Computed values

crystal & symmetry & case & functional & remark & result \\
\hline
clean monoclinic HfO2(001) surface & - & O atom (bonded to N, and to 2 Hf of the surface) of intact adsorbed N2O, 0.95 nm⁻² coverage & PBEsol ΔSCF on r2SCAN+rVV10 geometries & its lab check passed, but had no case like this; the surface is metastable, as it has a lower form & O 1s BE (vs. E_vac of the adsorbate-free surface, one-point calibration to experiment) 538.17 eV; O 1s binding energy shift relative to the substrate peak 1.98 eV \\
amorphous indium zinc oxide with an atomic In:Zn ratio of 5:1 & - & Zn atom (neighbours O at 1.96, 2.03, 2.12 and 2.34 Å; H at 1.72 Å; nearest metal Zn at 2.85 Å; 1.72 Å from the defect) at an O vacancy holding two H (charge 0; as two H on metals; the missing O was bonded to 2 In and 1 Zn; nearest metals Zn at 1.9 Å, In at 2.2 Å, In at 2.4 Å, Zn at 3.2 Å and In at 3.4 Å) & r2SCAN meta-GGA & such values missed their lab check; a learned potential made the glass; the structure isn't a minimum in HSE06 & ⁶⁷Zn quadrupolar coupling constant C_Q -13.0 MHz; quadrupolar asymmetry 0.83 \\
hydroxylated α-cristobalite SiO2(101) (single silanols, 4.9 OH/nm²) & - & band of the O-H stretch of weakly hydrogen-bonded OH bonded to Si (the higher in wavenumber of 2 such; 2 modes per cell) at the reacting site before the step O-H* + SiH2I2 → O-SiH2I* + HI, in-plane cell area of 1.6 nm² & r2SCAN+rVV10 & not checked against measurements & IIR per cell (E ⊥ surface) 8.9 km/mol \\
4H-SiC & P63mc, #186 & Si_i center, 4H polytype, charge +1, spin 1/2, about C1 symmetry, nucleus: Si with 4 C at 1.82 to 2.02 Å and 1 Si at 2.36 Å, with the most spin & HSE06 hybrid DFT & this charge is never the stable one; probably depends on the cell's size; sensitive to the k-mesh; rough, as it's sensitive to the k-mesh; the isotropic part lacks core polarization & ²⁹Si HFC Axx (principal value of smallest magnitude) -21.3 MHz; middle principal silicon-29 HFC value by magnitude -22.0 MHz; ²⁹Si principal hyperfine coupling constant of largest magnitude -39.4 MHz \\
SiH3N(CH3)2* dissociation to SiH2N(CH3)2* + H* on the Ti5Si3(0001) surface exposing both Si and Ti & - & - & optB88-vdW//rev-vdW-DF2 & the same calculation in rev-vdW-DF2 missed its lab check; the program warned about an electronic state; it probably has a faster way to split & Ea from the adsorbed reactant 0.38 eV; ETS relative to the gas-phase reactant -2.59 eV \\
CH3CH2I adsorbed on Ir(111) precovered with 1.9 (EtCp) per nm² & - & 1.61 nm² cell & optB88-vdW//rev-vdW-DF2 & the same calculation in rev-vdW-DF2 missed its lab check on clean surfaces & binding energy to the surface (negative if bound) -1.02 eV \\
baddeleyite (ZrO2) & - & Mn_Zr center, M_tot = 3 μ_B at q = 0, M_tot = 4 μ_B at q = -1 & HISS & from an extrapolated curve; such barriers missed their lab check, and real ones can be far lower & height of the crossing point above the initial-state minimum in the configuration coordinate diagram, electron capture at q = 0 1.27 eV \\
diamond cubic Si & Fd-3m, #227 & Si_i center, M_tot = 0 μ_B at q = +2, M_tot = 1 μ_B at q = +1 & r2SCAN meta-GGA & one charge is never the lowest (negative U); such energies were too low in their lab check & vertical photoionization energy for electron emission from charge state +1 0.71 eV; vertical transition energy for radiative hole capture, initial charge state +1 0.06 eV \\